First-principles data

## wurtzite Al0.75Sc0.25N with Mg on 8.33% of the cation sites and Zr on 8.33% of the cation sites, stress-free, one quasi-random Al28Sc12Zr4Mg4N48 cell, single domain
DFT (r2SCAN) results
remark: the same calculation in r2SCAN+rVV10 missed its lab check
piezo coefficient d33: 26.4 pm/V
piezo coefficient d31: -9.5 pm/V
piezo coefficient d15: -2.5 pm/V
d33,f piezo coefficient of a clamped thin film (c-axis direction): 13.63 pm/V

## (Mg, Si)-codoped w-Al₀.₆₇Sc₀.₃₃N with Mg on 8.33% and Si on 8.33% of cation sites, cell and ions relaxed to zero stress, one Al₂₄Sc₁₆Si₄Mg₄N₄₈ SQS cell, single ferroelectric domain
DFT (r2SCAN) results
remark: the same calculation in r2SCAN+rVV10 missed its lab check
piezo coefficient d33: 23.2 pm/V
piezo coefficient d31: -8.3 pm/V
piezo coefficient d15: -2.5 pm/V
d33,f piezo coefficient of a clamped thin film (c-axis direction): 12.54 pm/V

## Zn-substituted wurtzite GaN, 12.5% on cation sites, with 4.17% of N sites vacant to compensate, cell and ions relaxed to zero stress, one Ga₄₂Zn₆N₄₆ SQS cell, single ferroelectric domain
DFT (r2SCAN) results
remark: the same calculation in r2SCAN+rVV10 missed its lab check
piezo coefficient d33: 3.0 pm/V
piezo coefficient d31: -1.6 pm/V
piezo coefficient d15: -3.5 pm/V
d33,f piezo coefficient of a clamped thin film (c-axis direction): 2.15 pm/V

## Pca2₁ Hf₀.₅Zr₀.₅O₂ with Al on 3.12% and Ta on 3.12% of the cation sites, σ = 0, Hf₁₅Zr₁₅AlTaO₆₄ SQS (one configuration), monodomain, direction 1 = longest axis, direction 3 = +P defined from the fluorite structure
r2SCAN+rVV10 results
remark: not checked against measurements
piezo coefficient d33: -2.3 pm/V
piezo coefficient d31: -4.0 pm/V
piezo coefficient d32: -2.3 pm/V
piezo coefficient d15: -3.7 pm/V
piezo coefficient d24: 7.8 pm/V
d33,f piezo coefficient of a clamped thin film (c-axis direction): -4.11 pm/V

## ZrO₂:Ni (Pca2₁, 9.38% cation-site substitution, 4.69% of O sites vacant for charge balance), σ = 0, Zr₂₉Ni₃O₆₁ SQS (one configuration), monodomain, direction 1 = longest axis, direction 3 = +P defined from the fluorite structure
r2SCAN+rVV10 results
remark: not checked against measurements
piezo coefficient d33: -1.2 pm/V
piezo coefficient d31: 5.6 pm/V
piezo coefficient d32: -4.9 pm/V
piezo coefficient d15: 4.0 pm/V
piezo coefficient d24: 18.2 pm/V
d33,f piezo coefficient of a clamped thin film (c-axis direction): -1.65 pm/V

## lanthanum-doped wurtzite ZnO (4.17% of the cation sites) with 2.08% compensating cation vacancies, cell and ions relaxed to zero stress, one Zn₄₅La₂O₄₈ SQS cell, single ferroelectric domain
r2SCAN+rVV10 results
remark: this method missed its lab check
piezo coefficient d33: 13.9 pm/V
piezo coefficient d31: -6.4 pm/V
piezo coefficient d15: -13.4 pm/V
d33,f piezo coefficient of a clamped thin film (c-axis direction): 7.49 pm/V

## Pca21-phase ZrO₂ doped with 12.5% Al and 6.25% Si (cation-site basis) and containing 3.12% compensating O vacancies (O-site basis), σ = 0, Zr₂₆Al₄Si₂O₆₂ SQS (one configuration), monodomain, direction 1 = longest axis, direction 3 = +P defined from the fluorite structure
DFT (PBEsol) results
remark: not checked against measurements; the polar phase is strongly distorted; uncertain, as one strain is very soft
piezo coefficient d33: -3.6 pm/V
piezo coefficient d31: 3.0 pm/V
piezo coefficient d32: -5.2 pm/V
piezo coefficient d15: -19.1 pm/V
piezo coefficient d24: 11.9 pm/V

## wurtzite AlN with Ga on 50% of the cation sites, stress-free, one quasi-random Al24Ga24N48 cell, single domain
r2SCAN+rVV10 results
remark: this method missed its lab check
piezo coefficient d33: 3.5 pm/V
piezo coefficient d31: -1.7 pm/V
piezo coefficient d15: -3.1 pm/V
d33,f piezo coefficient of a clamped thin film (c-axis direction): 2.67 pm/V

## polar orthorhombic (Pca21) ZrO2 with Sr on 3.12% of the cation sites and Ta on 6.25% of the cation sites, stress-free, one quasi-random Zr29Ta2SrO64 cell, single domain, axis 1 the long one and 3 along the polarization as counted from fluorite
DFT-LDA results
remark: not checked against measurements
piezo coefficient d33: -3.6 pm/V
piezo coefficient d31: -1.1 pm/V
piezo coefficient d32: -2.7 pm/V
piezo coefficient d15: -1.7 pm/V
piezo coefficient d24: 9.6 pm/V
d33,f piezo coefficient of a clamped thin film (c-axis direction): -4.97 pm/V

## cation-deficient wurtzite Al₀.₈₃Sc₀.₁₇N with 2.08% of cation sites vacant to compensate O on 6.25% of anion sites, cell and ions relaxed to zero stress, one Al₃₉Sc₈N₄₅O₃ SQS cell, single ferroelectric domain
DFT-LDA results
remark: the same calculation in r2SCAN+rVV10 missed its lab check
piezo coefficient d33: 15.2 pm/V
piezo coefficient d31: -5.5 pm/V
piezo coefficient d15: -3.0 pm/V
d33,f piezo coefficient of a clamped thin film (c-axis direction): 9.53 pm/V

## Hf₀.₇₅Zr₀.₂₅O₂:Sr (Pca2₁, 6.25% cation-site substitution, 3.12% of O sites vacant for charge balance), σ = 0, Hf₂₃Zr₇Sr₂O₆₂ SQS (one configuration), monodomain, direction 1 = longest axis, direction 3 = +P defined from the fluorite structure
DFT-LDA results
remark: not checked against measurements
piezo coefficient d33: -3.2 pm/V
piezo coefficient d31: 0.0 pm/V
piezo coefficient d32: -3.5 pm/V
piezo coefficient d15: -1.8 pm/V
piezo coefficient d24: 6.4 pm/V
d33,f piezo coefficient of a clamped thin film (c-axis direction): -4.38 pm/V

## polar orthorhombic (Pca21) HfO2 with Eu on 6.25% of the cation sites and compensating vacancies on 1.56% of the O sites, stress-free, one quasi-random Hf30Eu2O63 cell, single domain, axis 1 the long one and 3 along the polarization as counted from fluorite
DFT-LDA results
remark: not checked against measurements
piezo coefficient d33: -2.9 pm/V
piezo coefficient d31: -0.9 pm/V
piezo coefficient d32: -2.1 pm/V
piezo coefficient d15: -1.4 pm/V
piezo coefficient d24: 7.6 pm/V
d33,f piezo coefficient of a clamped thin film (c-axis direction): -3.96 pm/V